Computed values

Crystal	Functional	Remark	Base-10 logarithm of the per-molecule reaction rate in s⁻¹ at 200 °C and p(co-reactant) = 100 Pa	Base-10 logarithm of the per-molecule reaction rate in s⁻¹ at 300 °C and p(co-reactant) = 100 Pa	Base-10 logarithm of the per-molecule reaction rate in s⁻¹ at 400 °C and p(co-reactant) = 100 Pa
the gas-phase reaction ZnCl2 + H2O → ZnCl(OH) + HCl	transition-state theory on PBE0-D3(BJ)//ωB97M-V	not checked against measurements; the saddle lies below the separated products; the barrier from the reactants' complex may be much higher	-2.4	-0.7	0.0